First-principles data

PBEsol on HSE06 geometries gives H at an interstitial site complexed with H at an interstitial site in alpha-quartz SiO$_2$ (P3$_2$21) (charge -1, spin 1/2, about C2 symmetry, nucleus: O with 2 Si at 1.58 to 1.73 Å, 2.23 Å from the atom with the most spin, mean of 2 alike) (remark: this charge is never the stable one) an isotropic ¹⁷O hyperfine coupling a of 2.05 MHz, an axial ¹⁷O hyperfine coupling b (A∥ = a + 2b) of -5.70 MHz, a quadrupole coupling eQVzz/h of ¹⁷O of -4.39 MHz and a net spin on the atom (in its Voronoi cell) of 0.031 electrons.
r2SCAN gives PtCaSi (Pnma) (r2SCAN-relaxed structure, b < a < c) a mean Fermi velocity of 5.79 ×10⁵ m/s.
r²SCAN+rVV10 predicts that the reaction SiHCl3(g) → SiCl3* + H* (dissociative adsorption) at neighbouring atoms of two dimers in one row (bare Ge and bare Ge) on bare Ge(001)-2×1 surface (2.56 nm² slab cell) has a length of the new Si-Ge bond in the product of 2.35 Å and a length of the new H-Ge bond in the product of 1.54 Å.
r²SCAN+rVV10 predicts that the reaction Al* + 3 HCOOH(g) → Al vacancy holding 3 H + Al(HCOO)3(g) at a top Al atom (originally bonded to 3 O) on bare α-Al2O3(0001) (1.37 nm² cell) (remark: this method missed its lab check on which materials etch) has an overall reaction energy per atom removed of -2.22 eV.
PBEsol gives wurtzite Al0.75Sc0.25N with Ga on 33.3% of the cation sites (stress-free, one quasi-random Al20Ga16Sc12N48 cell, lowest unconstrained path found for polarization reversal in 48 formula units) (remark: not checked against measurements) a switching barrier of 79.8 meV per formula unit.
r²SCAN+rVV10 predicts that (Al, P) co-doped anatase TiO$_2$ (1 Al_Ti + 1 P_Ti in 16 f.u.) (lowest-energy configuration found, zero stress, space group P1) (remark: not checked against measurements) has a mean bond length of Ti of 1.937 Å, a shortest bond of Ti of 1.770 Å, an effective coordination number of Ti of 5.7, a largest displacement of Ti from its ideal site of 0.19 Å, a mean bond length of Al of 1.870 Å and a shortest bond of Al of 1.802 Å.
ωB97M(2)//PBE0-D3(BJ) predicts that the gas-phase reaction Al(CH3CH(CH2)CH3)2I → Al(CH3CH(CH2)CH3)(CH3)I + CH3CHCH2 (remark: not checked against measurements) has a reaction enthalpy at 298 K of 83.5 kJ/mol.
PBE0-D3(BJ)//ωB97X-D3(BJ) predicts that gaseous IrHF (name: fluorohydridoiridium) (remark: a ground state's spin is unsure) has an electronic energy of the quartet relative to the doublet of 0.10 eV.
HISS + one-dimensional multiphonon theory with HSE06 coupling gives Mn at an interstitial site in zinc-blende SiGe (ordered alloy, total magnetic moment 4 μB for q = +1 and 3 μB for q = 0) (remark: the spin is unsure; one charge would lose its carrier to a band; the carrier changes its orbital on the way; from an extrapolated curve; near or past the s-wave limit, so it only shows fast capture; such values missed their lab check badly, and real capture can be far faster) a direct multiphonon capture cross-section at 300 K (electron capture at charge +1) of 1.3e-14 cm².
r²SCAN+rVV10//rev-vdW-DF2 predicts that the reaction H2* → 2 H* on Mo/Si-terminated tetragonal MoSi2(110) (remark: not checked against measurements) has a reaction energy (each species adsorbed separately) of 0.21 eV.
ωB97M-V//PBE0-D3(BJ) predicts that the gas-phase reaction SnH3(OiPr) → SnH2 + iPrOH (remark: not checked against measurements) has an activation enthalpy at 298 K (one step) of 198.1 kJ/mol, a Gibbs energy of activation at 298 K and 1 bar (one step) of 199 kJ/mol, a Gibbs energy of activation at 500 K and 1 bar (one step) of 199 kJ/mol and a Gibbs energy of activation at 700 K and 1 bar (one step) of 199 kJ/mol.
B2GP-PLYP-D3(BJ)//ωB97X-D3(BJ) predicts that the gas-phase dissociative ionization e⁻ + LaCl2(NMe2) → LaCl(NMe2) + Cl⁺ + 2 e⁻ (remark: not checked against measurements) has a thermochemical threshold energy at 0 K of 18.24 eV.
HSE06-D3(BJ)//r²SCAN+rVV10 predicts that a neutral Al atom on Ga's site in GaN(0001)-(2×2):H with N adatoms (1.05 nm² slab cell) (remark: r2SCAN+rVV10 missed its lab check) has a segregation energy from the fifth atomic layer to the top atomic layer (a covered site) (negative if favourable) of 0.42 eV, a segregation energy from the fifth atomic layer to the top atomic layer (a site that bears an adatom) (negative if favourable) of 0.22 eV and a segregation energy from the fifth atomic layer to the third atomic layer (negative if favourable) of -0.02 eV.
optB88-vdW//rev-vdW-DF2 predicts that the reaction Ru(PF3)2* → Ru(PF3)* + PF3* on Al-terminated RuAl(100) (remark: the same calculation in rev-vdW-DF2 missed its lab check) has an activation barrier from the adsorbed reactant of 1.87 eV.
r²SCAN+rVV10 gives the reaction Si-H* + hexyne → Si-(hexyne·H)* (hexyne = 3-hexyne) on Si(100)-(2×1) with two H per dimer, one on each dimer atom (lateral cell area: 1.18 nm²) (remark: this method missed its lab check on barriers; a higher saddle may lie on the way; an unconfirmed saddle) an activation barrier (from the adsorbed state) of 1.21 eV and a transition-state energy (relative to the separated reactants) of 0.85 eV.
ωB97M-V//ωB97X-D3(BJ) gives the gas-phase dissociative electron attachment e⁻ + TiCl2(OMe)2 → TiCl(OMe)2⁻ + Cl (remark: not checked against measurements; a ground state's spin is unsure) a thermochemical threshold energy at 0 K of 3.35 eV.